Calculations on the (10-10) surface of ScZr3Ru4 (R-3m) (6.6 Å film) with HSE06 yield an E_vac − E_F of 3.4 eV.
With r²SCAN+rVV10, we obtain for a 2D sheet of SbSe2 an E_vac − E_F of 5.5 eV.